Relaxed structures from a DFT study of one impact of a neutral 35 eV Ar atom on a rearranged form of amorphous SiO2 with F; incident along the normal, aimed at a point 0.1 Å from the highest atom, on a line that passes 0.10 Å from F 0.8 Å above the top and 1.02 Å from Si 0.4 Å below the top

They can include metastable forms, forms that only their symmetry keeps from distorting, and reference structures, such as a clean host or a free molecule. Many lattices were held, and may come from another functional. Learned potentials proposed many of the starting structures, and made any amorphous part.

A slab after an impact (12 F, 12 H, 108 O and 58 Si atoms), relaxed in r2SCAN with the first 38 atoms held:
190
Lattice="11.8639 12.0409 0 -12.2324 12.0409 0 0 0 24.7" pbc="T T F"
H -5.553 8.504 2
H 6.495 8.504 2
H 1.397 2.37 2.221
H -0.609 11.547 2.235
H 1.212 14.411 2.221
H -6.341 16.294 2.189
H 5.707 16.294 2.189
H -0.793 23.588 2.235
O 0.269 11.59 2.618
O 0.085 23.631 2.618
O 0.771 2.226 2.933
O 0.587 14.267 2.933
O -4.071 15.686 3.092
O 7.977 15.686 3.092
H -1.415 4.226 3.212
H -1.599 16.267 3.212
Si -5.477 8.685 3.449
Si 6.571 8.685 3.449
Si -5.627 15.999 3.436
Si 6.421 15.999 3.436
O -4.856 10.182 3.744
O 7.192 10.182 3.744
Si -11.461 12.805 3.654
Si 0.587 12.805 3.654
H 2.94 4.14 3.884
H 2.756 16.181 3.884
Si -2.604 3.98 4.027
Si -2.789 16.021 4.027
O -4.499 7.546 4.092
O -6.972 8.57 4.086
O 5.076 8.57 4.086
O -6.291 14.709 4.147
O 5.757 14.709 4.147
O -4.683 19.587 4.092
O -9.996 12.446 4.21
O 2.052 12.446 4.21
O -5.744 17.223 4.481
O 6.304 17.223 4.481
O -2.197 14.395 4.129
O -3.038 17.695 4.335
O -3.089 11.988 4.464
O 8.945 12.142 4.502
O -0.351 0.858 4.812
O -2.948 5.393 4.792
O -2.334 2.657 4.911
O -0.464 12.658 4.886
Si -4.457 18.183 4.855
Si -4.365 6.178 4.954
Si -4.106 10.885 5.005
Si 7.944 10.938 4.977
Si -2.028 13.118 5
O 3.947 10.791 5.067
O -8.243 10.713 5.176
Si 9.983 13.177 5.218
Si 2.828 4.292 5.298
Si 4.297 9.25 5.339
Si 2.512 16.282 5.278
Si -7.803 9.177 5.372
Si 3.076 12.114 5.412
O 2.623 5.878 5.453
Si -9.003 12.12 5.465
O 2.143 17.831 5.508
O 2.893 8.479 5.632
Si -6.989 14.632 5.62
Si 4.984 14.673 5.597
F -3.384 15.765 5.592
O -7.857 13.251 5.681
O 4.174 13.281 5.677
O 2.682 20.394 5.665
O -3.186 9.862 5.918
O 8.866 9.92 5.856
O 1.357 15.34 5.941
O -8.021 15.837 5.939
O 3.954 15.88 5.905
O -5.293 11.429 6.006
O 6.829 11.584 6.001
O 1.612 3.514 6.061
O -4.543 6.441 6.528
Si 2.704 7.108 6.454
O -4.58 18.365 6.467
Si 2.475 19.025 6.515
O -2.291 13.213 6.62
O -6.842 8.961 6.704
O 5.209 9.057 6.702
O 2.241 11.877 6.799
O -9.922 12.028 6.815
O 6.057 14.888 6.791
O 9.956 13.111 6.852
O -5.951 14.848 6.855
O -0.669 3.398 7.321
O 1.297 7.171 7.272
O -0.926 15.356 7.331
O 3.9 18.716 7.264
O -3.288 3.308 7.437
Si 0.684 15.293 7.419
Si 0.937 3.394 7.523
O 3.959 6.894 7.477
Si -3.046 9.71 7.516
Si 9.056 9.753 7.458
Si -5.355 11.502 7.627
Si 6.836 11.668 7.625
O 1.266 19.132 7.592
Si -1.923 2.462 7.715
Si -2.15 14.378 7.721
O -3.279 20.243 7.841
Si -7.073 7.868 7.907
Si 7.177 14.684 7.9
Si -4.324 19.005 7.895
O -1.75 22.378 7.941
Si -4.222 6.971 7.999
Si 5.036 8.021 7.953
O -3.127 8.164 7.962
O -1.597 10.258 8.049
O -3.512 15.196 8.014
O -4.765 12.915 8.094
O 7.44 13.093 8.079
Si -4.974 14.523 8.078
O 7.828 10.533 8.21
Si 1.789 12.45 8.233
O 1.129 13.914 8.158
O 1.42 2.046 8.27
O -4.294 10.434 8.253
O -6.837 11.296 8.267
O 5.367 11.574 8.309
Si -10.297 12.54 8.306
O 1.182 16.583 8.274
O 1.269 4.733 8.424
Si 0.797 6.273 8.51
O 6.453 7.453 8.456
O -0.814 6.407 8.638
O -5.67 7.395 8.58
O -0.936 18.149 8.712
Si 0.683 18.076 8.677
O 0.676 11.413 8.89
O -11.498 11.622 8.922
O -3.456 5.907 8.972
O -3.631 17.989 8.953
O -7.996 8.455 9.092
O -1.773 13.643 9.136
O 4.323 8.748 9.22
O -8.963 12.497 9.243
O 3.073 12.502 9.22
O -1.86 2.14 9.289
Si -0.71 10.731 9.294
Si -1.006 22.874 9.296
O 6.815 15.214 9.395
Si 4.577 12.087 9.638
O -5.536 14.808 9.591
Si -2.016 6.062 9.662
Si -7.589 11.739 9.656
Si -2.211 18.076 9.712
O 1.449 7.021 9.829
O 1.294 18.446 10.126
O -0.256 9.262 10.19
O 10.183 11.73 10.178
O -0.655 21.555 10.183
F -1.654 4.729 10.418
O -1.617 11.447 10.414
O 5.363 13.276 10.385
O -6.536 12.588 10.541
Si -2.251 12.971 10.507
Si 9.628 13.209 10.515
Si -8.001 8.903 10.636
O -8.004 10.507 10.621
Si 6.687 14.169 10.639
F -2.105 16.757 10.586
Si 1.182 8.298 10.739
Si 4.046 9.356 10.665
O 4.447 10.898 10.74
Si -5.345 13.661 10.731
O -2.165 19.367 10.686
O -2.063 7.263 10.789
O -3.844 12.998 10.754
O 8.032 13.271 10.83
O 2.433 9.219 10.98
Si -1.207 20.513 11.293
F -6.719 8.342 11.375
Si -1.168 8.398 11.434
O 2.575 20.374 11.404
Si 1.466 19.213 11.529
F -1.513 13.627 11.737
F -1.466 1.712 11.781
F 4.77 8.572 11.812
O 0.264 7.905 12.036
F 6.437 14.992 11.956
O 0.072 19.853 12.016
F -5.537 14.259 12.171
F -2.001 9.33 12.354
F -2.063 21.254 12.382
F 1.901 18.182 12.635
